DFT results

compound, symmetry, system, expt., theory, remark, result
hexagonal SnSi2Ge3, P6_3mc, "Si_Ge^0 (next to 3 Si and 1 Sn), relative to the pure elements, supercell of 36 atoms", -, DFT (LDA), doubtful: it includes the strain energy of another functional's geometry, E_form 0.1 eV
RuNi5, Pmmn, "(010) surface, 11.2 Å film", -, HISS, -, magnetization M 1.1 μB per atom
RhPt3, I4/mmm, "Fe substituting for Rh, 1 in 8", -, DFT (r2SCAN), -, DOS spin polarization near EF -0.61 %; max. atomic spin moment ms 3.549 μB
orthorhombic K2Pd3Se4, Fddd, "Pd_Se^0, relative to the pure elements, supercell of 36 atoms", -, MACE-MPA-0 (machine-learned potential), -, E_form 2.0 eV
K3AgAu2As2, C2/m, -, -, LAK, doubtful, electron effective mass m* 0.39 m_e
trigonal Au3Ag7Ga, P3, -, -, hybrid DFT (HSE06), -, N(E) within ~0.4 eV of EF 0.243 states/eV per atom
tetragonal Sr3SiO5, P4/ncc, "Rb_Sr (6-fold site), site fraction 1/12", -, DFT (PBEsol), doubtful, cell spin magnetic moment 1 μB
Zr2N2O, I4/mmm, "neutral N interstitial, 25-atom cell, from the pure elements", -, r2SCAN+D3(BJ)-ATM, doubtful: it includes the strain energy of another functional's geometry, E_form 2.6 eV
tetragonal In6TeSe2S12, I4/m, -, -, LMBJ, -, mh* (harmonic average over directions) 2.350 m_e
rhombohedral Cd6ZnS2Se5, R3m, "Zn_Cd^0 (site 1 of 6), relative to the pure elements, supercell of 42 atoms", -, DFT (PBEsol), -, E_form -0.2 eV
monoclinic CdMg2Zn2O5, C2, -, -, hybrid DFT (HSE06), -, calculated bandgap 2.9 eV
Y3Sc2In2N7, Imm2, "neutral N vacancy (site 2 of 7), 28-atom cell", -, DFT (PBEsol), -, calculated largest gap near EF 0.273 eV; calculated HOMO-LUMO gap 0.000 eV
2H-SnS2, P-3m1, "Cu_Sn, site fraction 1/9", "SnS2 (P-3m1): band gap = 2.22 eV (single crystal, n-type, grown by chlorine vapor transport)", hybrid DFT (HSE06), -, calculated largest gap near EF 0.741 eV; calculated HOMO-LUMO gap 0.000 eV; cell spin magnetic moment 1 μB; max. atomic spin moment ms 0.356 μB
orthorhombic KRbAsOF5, Imm2, -, -, DFT (r2SCAN), -, ΘD (elastic) 212.8 K
monoclinic In2Al4P3As3, Cm, -, -, DFT (r2SCAN), -, volume per atom 23 Å³ per atom
orthorhombic Ni8Sn2Sb, Immm, "(001) surface plane, 10.9 Å thick film", -, N12, doubtful: it includes the strain energy of another functional's geometry, γ_surf 1.9 J m-2
monoclinic KAlS2, C2, "V_S^0 (4-fold site), relative to the pure elements, supercell of 32 atoms", -, DFT (r2SCAN), -, E_form 3.8 eV
cubic VWMoRu, F-43m, "(110) surface plane, 6.5 Å thick film", -, hybrid DFT (HSE06), -, N(E) within ~0.2 eV of EF 0.680 states/eV per atom
triclinic Ti4Ta3NbC8, P-1, "Si_C (site 4 of 4), site fraction 1/16", -, SOGGA11, -, N(E) within ~0.4 eV of EF 0.320 states/eV per atom
monoclinic LiAgHgSiSe4, Pc, -, -, DFT (PBEsol), -, volume per atom 24 Å³ per atom
cubic RhIn2, Fm-3m, "(311) surface plane, 11.4 Å thick film", -, DFT (r2SCAN), -, vacuum work function 4.1 eV
trigonal NbGe2, P3_212, "Zr_Nb, site fraction 1/9", -, hybrid DFT (HSE06), -, N(E) within ~0.4 eV of EF 0.277 states/eV per atom
hexagonal HfPdNiAl, P-6m2, -, -, DFT (r2SCAN), -, N(E) within ~0.2 eV of EF 0.558 states/eV per atom
monoclinic Pb3SSe2, C2/c, "Se_Pb^0 (site 2 of 2), 36-atom supercell", -, DD-r2SCANH, -, calculated largest gap near EF 0.788 eV; calculated HOMO-LUMO gap 0.788 eV